Simulation summary

- Au₃In (space group Pmmn), (100) slab, d_slab = 7.1 Å: DFT-PBEsol nearest-neighbor distance averaged over all atoms 2.908 Å, geometric slab thickness excluding atomic radii 5.002 Å, shortest interatomic distance 2.872 Å
- gadolinium oxide, film, in (0001) orientation,, thickness of about 12 Å, with substitution of the outermost O by S: DFT-PBEsol nearest-neighbor distance averaged over all atoms 2.436 Å, out-of-plane distance between the outermost atoms 11.62 Å, nearest-neighbour distance from a substitution site to the rest of the slab 2.578 Å
- rock-salt InAs (space group Fm-3m), (001) surface, 8.5 Å film: DFT-PBEsol nearest-neighbor distance averaged over all atoms 2.787 Å, geometric slab thickness excluding atomic radii 5.745 Å, shortest interatomic distance 2.751 Å
- Ru (space group Fm-3m), (110) surface, 9.3 Å film: DFT-PBEsol nearest-neighbor distance averaged over all atoms 2.559 Å, geometric slab thickness excluding atomic radii 7.723 Å, shortest interatomic distance 2.524 Å
- Heusler MnRh₂Ge, (110) slab, d_slab = 6.4 Å: DFT-PBEsol nearest-neighbor distance averaged over all atoms 2.531 Å, geometric slab thickness excluding atomic radii 4.486 Å, shortest interatomic distance 2.453 Å
- calcium hexaboride (space group Pm3̄m), (110) slab, d_slab = 5.8 Å: DFT-r2SCAN nearest-neighbor distance averaged over all atoms 1.838 Å, geometric slab thickness excluding atomic radii 4.627 Å, shortest interatomic distance 1.634 Å
- Ti2PtPdSi2 (space group Pmn21), (100) surface, 5.7 Å film: DFT-PBE nearest-neighbor distance averaged over all atoms 2.471 Å, geometric slab thickness excluding atomic radii 4.058 Å, shortest interatomic distance 2.330 Å
- fcc barium, (111) slab, d_slab = 3.6 Å: DFT-r2SCAN nearest-neighbor distance averaged over all atoms 4.562 Å, geometric slab thickness excluding atomic radii 0.000 Å, shortest interatomic distance 4.562 Å
- In₃Ga₂As₄Sb (space group Imm2), (100) slab, d_slab = 4.2 Å: DFT-PBEsol nearest-neighbor distance averaged over all atoms 2.511 Å, geometric slab thickness excluding atomic radii 3.030 Å, shortest interatomic distance 2.402 Å
- TaW (space group Cmmm), (010) slab, d_slab = 13.8 Å: DFT-PBE nearest-neighbor distance averaged over all atoms 2.764 Å, geometric slab thickness excluding atomic radii 11.55 Å, shortest interatomic distance 2.699 Å
- indium nitride, film, in (110) orientation,, thickness of about 8 Å, with substitution of the outermost In by Y: DFT-PBEsol nearest-neighbor distance averaged over all atoms 2.257 Å, out-of-plane distance between the outermost atoms 6.550 Å, nearest-neighbour distance from a substitution site to the rest of the slab 2.238 Å
- manganese molybdate (space group P2/c), (001) slab, d_slab = 7.1 Å: DFT (LDA) (remark: not the ground state) nearest-neighbor distance averaged over all atoms 1.842 Å, geometric slab thickness excluding atomic radii 6.241 Å, shortest interatomic distance 1.797 Å
- Zr₄CN₃ (space group C2/m), (010) slab, d_slab = 4.9 Å: DFT-PBEsol nearest-neighbor distance averaged over all atoms 2.216 Å, geometric slab thickness excluding atomic radii 3.317 Å, shortest interatomic distance 2.186 Å
- In4GaAs2Sb3 (space group Cm), (010) surface, 4.4 Å film: DFT-r2SCAN nearest-neighbor distance averaged over all atoms 2.610 Å, geometric slab thickness excluding atomic radii 3.449 Å, shortest interatomic distance 2.394 Å
- Sc2AlN3 (space group I4/mmm), (110) surface, 4.4 Å film: DFT-PBE nearest-neighbor distance averaged over all atoms 2.053 Å, geometric slab thickness excluding atomic radii 2.201 Å, shortest interatomic distance 1.957 Å
- beta-molybdenum trioxide (space group P2₁/c): DFT-PBEsol (remark: doubtful) nearest-neighbor distance averaged over all atoms 1.758 Å
- NiAs-type MnSb (space group P63/mmc), (11-20) surface, 8.2 Å film: DFT-PBE nearest-neighbor distance averaged over all atoms 2.697 Å, geometric slab thickness excluding atomic radii 6.310 Å, shortest interatomic distance 2.684 Å
- MoSTe (space group P6₃mc), atomically thin sheet, number of layers: 4: PBE+D3(BJ) nearest-neighbor distance averaged over all atoms 2.516 Å, out-of-plane distance between the outermost atoms 22.65 Å, mean interlayer d-spacing 6.420 Å
- CeFeSi (space group P4/nmm), (100) slab, d_slab = 10.0 Å: DFT-PBEsol nearest-neighbor distance averaged over all atoms 2.415 Å, geometric slab thickness excluding atomic radii 8.298 Å, shortest interatomic distance 2.295 Å
- Heusler MnNi2Ge (space group Fm-3m), (110) surface, 8.2 Å film: DFT-PBE nearest-neighbor distance averaged over all atoms 2.471 Å, geometric slab thickness excluding atomic radii 6.442 Å, shortest interatomic distance 2.429 Å
- iron palladium (space group R3̄m), (112̄0) slab, d_slab = 6.7 Å: DFT-PBEsol nearest-neighbor distance averaged over all atoms 2.543 Å, geometric slab thickness excluding atomic radii 5.347 Å, shortest interatomic distance 2.440 Å
- PdAuCu₂Sn₂ (space group I4mm), (100) slab, d_slab = 8.0 Å: DFT-PBE nearest-neighbor distance averaged over all atoms 2.655 Å, geometric slab thickness excluding atomic radii 6.157 Å, shortest interatomic distance 2.587 Å
- Cs₃NbAl₂C₃ (space group P6̄2m), (101̄0) slab, d_slab = 5.4 Å: DFT-PBE nearest-neighbor distance averaged over all atoms 2.388 Å, geometric slab thickness excluding atomic radii 5.898 Å, shortest interatomic distance 1.882 Å
- Pd2GeSi (space group Pmn21), (100) surface, 7.0 Å film: DFT-PBEsol nearest-neighbor distance averaged over all atoms 2.408 Å, geometric slab thickness excluding atomic radii 5.263 Å, shortest interatomic distance 2.344 Å